First-principles data

At the r2SCAN level, IrRuMnNb (No. 216) shows a net magnetic moment μ of 1.22 μ_B/atom.

According to r2SCAN, V2Nb5 (No. 139) has a net magnetic moment μ of 0.00 μ_B/atom.

According to r²SCAN+U+rVV10, TiIn2KCl6 (No. 2) has a net magnetic moment μ of 0.10 μ_B/atom.

At the r2SCAN level, ZrCe2Se5 (No. 62) shows a net magnetic moment μ of 0.25 μ_B/atom.

At the r²SCAN+U level, K2Cu3Se4O12 (No. 2) shows a net magnetic moment μ of 0.00 μ_B/atom.

According to r2SCAN, Pd9CrTi2 (No. 123) has a net magnetic moment μ of 0.00 μ_B/atom.

At the r²SCAN+U level, FeMnO4 (No. 13) shows a net magnetic moment μ of 1.17 μ_B/atom.

At the r²SCAN+rVV10 level, Rh2CuF11 (No. 45) shows a net magnetic moment μ of 0.29 μ_B/atom.

At the r²SCAN+rVV10 level, PdFr5O2Se (No. 123) shows a net magnetic moment μ of 0.11 μ_B/atom.

At the r2SCAN level, W4Cr3 (I4/mmm) shows a net magnetic moment μ of 0.00 μ_B/atom.

According to r2SCAN, MoVTa6 (No. 139) has a net magnetic moment μ of 0.00 μ_B/atom.

At the r²SCAN+U level, PtNiZnO4 (No. 74) shows a net magnetic moment μ of 0.00 μ_B/atom.

According to r2SCAN, Pd2Au (Immm) has a net magnetic moment μ of 0.15 μ_B/atom.

According to r²SCAN+U, LiNi(SO4)F (P-1) has a net magnetic moment μ of 0.00 μ_B/atom.

At the r2SCAN level, RuCr (No. 65) shows a net magnetic moment μ of 0.00 μ_B/atom.

At the r²SCAN+rVV10 level, RbCeCdSe3 (Cmcm) shows a net magnetic moment μ of 0.00 μ_B/atom.

According to r²SCAN+U, CsFeC2O6 (No. 148) has a net magnetic moment μ of 0.00 μ_B/atom.

According to r²SCAN+U, Ce2CsBr7 (No. 62) has a net magnetic moment μ of 0.20 μ_B/atom.

According to r2SCAN, GaMnCoSe4 (No. 91) has a net magnetic moment μ of 0.71 μ_B/atom.

According to r²SCAN+U, CeNa2KBr6 (No. 146) has a net magnetic moment μ of 0.10 μ_B/atom.

According to r2SCAN, Pt2VNb5 (No. 115) has a net magnetic moment μ of 0.00 μ_B/atom.

At the r2SCAN level, Zn3Sc2Y3 (No. 71) shows a net magnetic moment μ of 0.00 μ_B/atom.

According to r²SCAN+rVV10, NpMnTlTe3 (No. 11) has a net magnetic moment μ of 0.00 μ_B/atom.

At the r²SCAN+U level, Ag4Co2F9 (C2/c) shows a net magnetic moment μ of 0.47 μ_B/atom.

At the r2SCAN level, OsGdCa2O6 (No. 12) shows a net magnetic moment μ of 0.00 μ_B/atom.

At the r2SCAN level, La5Pd2Bi (I4/mcm) shows a net magnetic moment μ of 0.12 μ_B/atom.

According to r2SCAN, NpPa3Li4Se8 (No. 166) has a net magnetic moment μ of 0.00 μ_B/atom.

According to r²SCAN+rVV10, KFeC6O3N3 (No. 148) has a net magnetic moment μ of 0.00 μ_B/atom.

At the r2SCAN level, Cr4WV5 (No. 123) shows a net magnetic moment μ of 0.00 μ_B/atom.

At the r2SCAN level, YbB2 (No. 191) shows a net magnetic moment μ of 0.00 μ_B/atom.

According to r²SCAN+rVV10, ULa2Rb3Te6 (No. 12) has a net magnetic moment μ of 0.25 μ_B/atom.

At the r²SCAN+U level, CeTl2NaI6 (No. 146) shows a net magnetic moment μ of 0.10 μ_B/atom.